Calculated properties

Task: estimate the N12 result for Y5ScSiSe3S2 in Cm, no. 8.
Answer: density of states within about 0.4 eV of the Fermi energy 0.401 states/eV per atom

Task: estimate the rSCAN result for CsTcF6 in R-3m, no. 166 (remark: doubtful: the average over energy may be far from the value at the Fermi level itself, and can even change the other way).
Answer: density of states within about 0.4 eV of the Fermi energy 1.045 states/eV per atom

Task: estimate the HSEsol result for Ge_Nb^{×} (next to 2 Ge and 12 Nb) in Nb8Ge in Fmmm, no. 69 (periodic cell with 36 atoms).
Answer: density of states within about 0.4 eV of the Fermi energy 0.724 states/eV per atom

Q: What does DFT (PBEsol) give for Sn_In (next to 6 Ag and 2 In) in Sr3Ag8In3 in C2/m, no. 12 (substitution level 1/6)?
A: The density of states within about 0.4 eV of the Fermi energy is 0.450 states/eV per atom.

Q: What does DFT (PBEsol) give for Y8IrZn2 in C2/m, no. 12?
A: The density of states within about 0.4 eV of the Fermi energy is 0.890 states/eV per atom.

Task: estimate the r²SCAN+SOC result for Si_Sb in PdPt2Sb2 in R-3m, no. 166 (substitution level 1/14).
Answer: density of states within about 0.4 eV of the Fermi energy 0.380 states/eV per atom

Q: What does DFT-LDA give for Zr2Mo2SiGe in P21/m, no. 11?
A: The density of states within about 0.4 eV of the Fermi energy is 0.483 states/eV per atom.

Task: estimate the DFT (PBEsol) result for Mn substituting for Co in La5Co2Sn in Fmmm (1 in 8).
Answer: density of states within about 0.4 eV of the Fermi energy 1.050 states/eV per atom, spin polarisation of the electronic states near the Fermi level -3.70 %, net μ_spin per cell 1.921 μB and highest spin magnetic moment among all atomic sites 2.367 μB

Q: What does DFT (PBEsol) give for a neutral Hf vacancy (site 2 of 3) in Hf3NbCN2 in Imm2 (35-atom cell)?
A: The density of states within about 0.4 eV of the Fermi energy is 0.435 states/eV per atom.

Q: What does r2SCAN meta-GGA give for Te_i^{×} in La4AsTe7 in P-4m2, no. 115 (periodic cell with 24 atoms) (remark: doubtful)?
A: The density of states within about 0.4 eV of the Fermi energy is 0.283 states/eV per atom.

Task: estimate the HSEsol result for In_Ge (site 3 of 10) in Ge10Si5C in Pm, no. 6 (substitution level 1/20).
Answer: density of states within about 0.4 eV of the Fermi energy 0.083 states/eV per atom

Task: estimate the HSE06 hybrid DFT result for Al_Ni (site 5 of 5) in Co3Ni5Cu2 in P3m1, no. 156 (20% Al substitution) (remark: doubtful: the cell isn't fully relaxed).
Answer: density of states within about 0.4 eV of the Fermi energy 0.367 states/eV per atom, spin polarisation of the electronic states near the Fermi level -35.65 %, net μ_spin per cell 9.14 μB and highest spin magnetic moment among all atomic sites 2.176 μB